First-principles data

[DFT-LDA] anatase TiO2 supercell of 8 formula units with 1 Ti replaced by Pb and 1 O vacancy, lowest-energy ordering found, mechanically free, monoclinic Cm, ideal anatase axes chosen so that a ≤ b (remark: the same calculation in PBEsol on the r2SCAN+rVV10 structure missed its lab check; the anatase cell is partly reconstructed): ε∞,aa = 6.40, high-frequency relative permittivity ε∞ in the b direction = 5.80, ε^∞_cc = 5.93
[DFT-LDA] rutile-structured TiO2 with 4 lanthanum substituted for titanium and 2 missing oxygen atoms per 8 formula units, lowest arrangement found, stress-free, space group Cc, the ideal rutile cell's axes a ≤ b (remark: the same calculation in PBEsol on the r2SCAN+rVV10 structure missed its lab check; the rutile cell is probably only metastable; the rutile cell is partly reconstructed): ε∞,aa = 4.97, high-frequency relative permittivity ε∞ in the b direction = 4.97, ε^∞_cc = 5.24
[PBEsol on r2SCAN+rVV10 geometries] anatase TiO2:Y,Li (1 Y replacing Ti, 1 interstitial Li, 8-formula-unit cell), most stable configuration found, fully relaxed cell, P1 symmetry, ideal anatase axes with a ≤ b (remark: this method missed its lab check; functionals give different space groups): ε∞,aa = 6.05, high-frequency relative permittivity ε∞ in the b direction = 6.00, ε^∞_cc = 5.51
[GGA-PBEsol] TiO2 (rutile), (001) thin film, -3% in-plane biaxial strain, P42/mnm structure, parent rutile axes a ≤ b (remark: the same calculation in PBEsol on the r2SCAN+rVV10 structure missed its lab check): ε∞,aa = 7.65, high-frequency relative permittivity ε∞ in the b direction = 7.65, ε^∞_cc = 8.65
[DFT-LDA] rutile TiO2 with 1 Y for Ti and 1 Cl for O in 8 formula units, lowest arrangement found, stress-free, space group Cm, the ideal rutile cell's axes a ≤ b (remark: the same calculation in PBEsol on the r2SCAN+rVV10 structure missed its lab check): ε∞,aa = 6.14, high-frequency relative permittivity ε∞ in the b direction = 6.10, ε^∞_cc = 6.88
[DFT-LDA] TiO2 (rutile), (111) thin film with 25% of the strain needed to lattice-match MoO2, C2/c structure, referred to ideal rutile axes a ≤ b (remark: the same calculation in PBEsol on the r2SCAN+rVV10 structure missed its lab check): ε∞,aa = 7.23, high-frequency relative permittivity ε∞ in the b direction = 7.23, ε^∞_cc = 8.81
[GGA-PBEsol] Ruddlesden-Popper Ca3Sn2O7, stress-free, space group Cmc21, the ideal Ruddlesden-Popper cell's axes a ≤ b (remark: the same calculation in PBEsol on the r2SCAN+rVV10 structure missed its lab check): ε∞,aa = 4.17, high-frequency relative permittivity ε∞ in the b direction = 4.17, ε^∞_cc = 4.07
[PBEsol on r2SCAN+rVV10 geometries] perovskite compound PbSnO3, R3c, stress-free, axes apc ≤ bpc ≤ cpc (remark: this method missed its lab check): ε∞,aa = 6.15, high-frequency relative permittivity ε∞ in the b direction = 6.15, ε^∞_cc = 6.15
[GGA-PBEsol] Be-substituted rocksalt MgO (1 Be_Mg per 16-f.u. cell), (001) film clamped to the lattice of NbN, space group Cm, pseudocubic axes a ≤ b (remark: the same calculation in PBEsol on the r2SCAN+rVV10 structure missed its lab check): ε∞,aa = 3.30, high-frequency relative permittivity ε∞ in the b direction = 3.30, ε^∞_cc = 3.17
[PBEsol on r2SCAN+rVV10 geometries] anatase TiO2 with 1 Ga for Ti and 1 interstitial H in 8 formula units, lowest arrangement found, stress-free, space group P1, the ideal anatase cell's axes a ≤ b (remark: this method missed its lab check): ε∞,aa = 6.51, high-frequency relative permittivity ε∞ in the b direction = 6.29, ε^∞_cc = 5.78
[DFT-LDA] coherent, periodic multilayer of rock-salt-type MgO and CaO with layers parallel to (110), 2 and 2 cation planes in turn, stress-free, space group Pmmn, pseudocubic axes a ≤ b (remark: the same calculation in PBEsol on the r2SCAN+rVV10 structure missed its lab check): ε∞,aa = 3.60, high-frequency relative permittivity ε∞ in the b direction = 3.60, ε^∞_cc = 3.67
[PBEsol on r2SCAN+rVV10 geometries] perovskite SrTiO3 with 1 Al for Ti and 1 Nb for Ti in 8 formula units, lowest arrangement found, stress-free, space group Pm, pseudocubic axes a ≤ b ≤ c (remark: this method missed its lab check): ε∞,aa = 5.81, high-frequency relative permittivity ε∞ in the b direction = 5.81, ε^∞_cc = 5.93
[DFT-LDA] anatase TiO2:N,H (1 N replacing O, 1 interstitial H, 8-formula-unit cell), lowest-energy ordering found, mechanically free, monoclinic Cm, ideal anatase axes chosen so that a ≤ b (remark: the same calculation in PBEsol on the r2SCAN+rVV10 structure missed its lab check): ε∞,aa = 7.03, high-frequency relative permittivity ε∞ in the b direction = 7.18, ε^∞_cc = 6.34
[GGA-PBEsol] Ruddlesden-Popper Ca4Ti3O10, stress-free, space group P21/c, the ideal Ruddlesden-Popper cell's axes a ≤ b (remark: the same calculation in PBEsol on the r2SCAN+rVV10 structure missed its lab check; the Ruddlesden-Popper cell can't hold tilts that may lower it): ε∞,aa = 5.68, high-frequency relative permittivity ε∞ in the b direction = 5.68, ε^∞_cc = 5.49
[GGA-PBEsol] Sr4Ti3O10 member of the Ruddlesden-Popper homologous series, (001) film at -2% biaxial strain, space group Cmce, the ideal Ruddlesden-Popper cell's axes a ≤ b (remark: the same calculation in PBEsol on the r2SCAN+rVV10 structure missed its lab check): ε∞,aa = 5.80, high-frequency relative permittivity ε∞ in the b direction = 5.80, ε^∞_cc = 5.46
[DFT-LDA] a (100) superlattice of rutile TiO2 and HfO2, 2 and 1 cation planes in turn, stress-free, space group Pnn2, the ideal rutile cell's axes (remark: the same calculation in PBEsol on the r2SCAN+rVV10 structure missed its lab check; the rutile cell can't hold a distortion that may lower it): ε∞,aa = 6.26, high-frequency relative permittivity ε∞ in the b direction = 6.34, ε^∞_cc = 6.96
[DFT-LDA] Sn-doped rutile TiO2 (1 Sn replacing Ti in 8 formula units), (101) film commensurately strained to IrO2, P-1 symmetry, axes in the ideal rutile setting (remark: the same calculation in PBEsol on the r2SCAN+rVV10 structure missed its lab check; for one orientation of the dopants): ε∞,aa = 7.11, high-frequency relative permittivity ε∞ in the b direction = 6.86, ε^∞_cc = 8.09
[GGA-PBEsol] rutile TiO2 with 2 Ti replaced by Y and 1 oxygen vacancy in a supercell of 8 formula units, lowest-energy configuration found, (101) film coherently strained to IrO2, space group P1, ideal rutile axes (remark: the same calculation in PBEsol on the r2SCAN+rVV10 structure missed its lab check; the rutile cell is partly reconstructed): ε∞,aa = 5.67, high-frequency relative permittivity ε∞ in the b direction = 5.59, ε^∞_cc = 6.02
[PBEsol on r2SCAN+rVV10 geometries] rutile-type TiO2–HfO2 superlattice with (100) interfaces, P2 structure, 3/1 cation layers per period, no external stress, axes as in undistorted rutile (remark: this method missed its lab check): ε∞,aa = 6.48, high-frequency relative permittivity ε∞ in the b direction = 6.56, ε^∞_cc = 7.35
[DFT-LDA] perovskite compound LaScO3, orthorhombic Pnma, fully relaxed, pseudocubic setting with a ≤ b ≤ c (remark: the same calculation in PBEsol on the r2SCAN+rVV10 structure missed its lab check): ε∞,aa = 5.00, high-frequency relative permittivity ε∞ in the b direction = 5.15, ε^∞_cc = 5.15
[PBEsol on r2SCAN+rVV10 geometries] superlattice of alternating (111) layers of perovskite SrTiO3 and LaAlO3, alternating slabs of 1 and 1 cation planes, no applied stress, I-4, pseudocubic basis (a ≤ b ≤ c) (remark: this method missed its lab check; its symmetry isn't settled): ε∞,aa = 5.22, high-frequency relative permittivity ε∞ in the b direction = 5.22, ε^∞_cc = 5.30
[GGA-PBEsol] perovskite BaTiO3 with 1 Ti replaced by Ge in a supercell of 8 formula units, R3m, stress-free, axes apc ≤ bpc ≤ cpc (remark: the same calculation in PBEsol on the r2SCAN+rVV10 structure missed its lab check): ε∞,aa = 5.98, high-frequency relative permittivity ε∞ in the b direction = 5.98, ε^∞_cc = 5.98
[GGA-PBEsol] perovskite compound BaZrO3, coherently strained (111) film, biaxial ε∥ = 0%, P-1 symmetry, referred to pseudocubic axes with c ≥ b ≥ a (remark: the same calculation in PBEsol on the r2SCAN+rVV10 structure missed its lab check; its symmetry isn't settled): ε∞,aa = 4.93, high-frequency relative permittivity ε∞ in the b direction = 4.93, ε^∞_cc = 4.97
[DFT-LDA] perovskite SrTiO3 with 3 Sr replaced by Ba in a supercell of 4 formula units, lowest arrangement found, (110) film at +2% biaxial strain, space group Pm, pseudocubic axes a ≤ b (remark: the same calculation in PBEsol on the r2SCAN+rVV10 structure missed its lab check; for one orientation of the dopants): ε∞,aa = 6.10, high-frequency relative permittivity ε∞ in the b direction = 6.10, ε^∞_cc = 5.80
[DFT-LDA] rutile TiO2 with 2 Sc for Ti and 1 O vacancy in 8 formula units, lowest arrangement found, (101) film clamped to the lattice of MoO2, space group P1, the ideal rutile cell's axes (remark: the same calculation in PBEsol on the r2SCAN+rVV10 structure missed its lab check): ε∞,aa = 5.55, high-frequency relative permittivity ε∞ in the b direction = 5.82, ε^∞_cc = 6.49
[GGA-PBEsol] SrTiO3 in the perovskite structure with 1 Y and 1 Al substituting for Sr and Ti, respectively, per 8 f.u., single SQS, zero stress, space group P1, pseudocubic axes with a ≤ b ≤ c (remark: the same calculation in PBEsol on the r2SCAN+rVV10 structure missed its lab check): ε∞,aa = 5.89, high-frequency relative permittivity ε∞ in the b direction = 5.90, ε^∞_cc = 5.75
[PBEsol on r2SCAN+rVV10 geometries] perovskite compound SrHfO3, (111) film at 0% biaxial strain, space group Pnma, pseudocubic axes a ≤ b ≤ c (remark: this method missed its lab check): ε∞,aa = 4.42, high-frequency relative permittivity ε∞ in the b direction = 4.44, ε^∞_cc = 4.44
[DFT-LDA] coherent, periodic multilayer of rock-salt-type MgO and BeO with layers parallel to (111), 2 and 1 cation planes in turn, stress-free, space group Pc, pseudocubic axes a ≤ b ≤ c (remark: the same calculation in PBEsol on the r2SCAN+rVV10 structure missed its lab check; the rock-salt cell is probably only metastable; the rock-salt cell is far from its ideal form; functionals give different space groups): ε∞,aa = 3.10, high-frequency relative permittivity ε∞ in the b direction = 3.10, ε^∞_cc = 3.12
[DFT-LDA] perovskite SrTiO3 with 4 Hf for Ti in 8 formula units, one quasi-random cell, stress-free, space group Cc, pseudocubic axes a ≤ b ≤ c (remark: the same calculation in PBEsol on the r2SCAN+rVV10 structure missed its lab check; its symmetry isn't settled): ε∞,aa = 5.19, high-frequency relative permittivity ε∞ in the b direction = 5.16, ε^∞_cc = 5.16
[PBEsol on r2SCAN+rVV10 geometries] rutile-type TiO2–GeO2 superlattice with (101) interfaces, m = 1 and n = 1 cation layers, stress σ = 0, SG P21/c, parent rutile basis (remark: this method missed its lab check): ε∞,aa = 5.92, high-frequency relative permittivity ε∞ in the b direction = 5.93, ε^∞_cc = 6.72
[GGA-PBEsol] perovskite SrTiO3 with 1 Ba for Sr in 4 formula units, (111) film at -2% biaxial strain, space group Pm, pseudocubic axes a ≤ b ≤ c (remark: the same calculation in PBEsol on the r2SCAN+rVV10 structure missed its lab check; for one orientation of the dopants): ε∞,aa = 6.29, high-frequency relative permittivity ε∞ in the b direction = 6.28, ε^∞_cc = 6.28
[PBEsol on r2SCAN+rVV10 geometries] coherent, periodic multilayer of rock-salt-type SrO and BaO with layers parallel to (111), alternating slabs of 1 and 1 cation planes, no applied stress, R-3m, pseudocubic basis (a ≤ b ≤ c) (remark: this method missed its lab check): ε∞,aa = 4.12, high-frequency relative permittivity ε∞ in the b direction = 4.12, ε^∞_cc = 4.12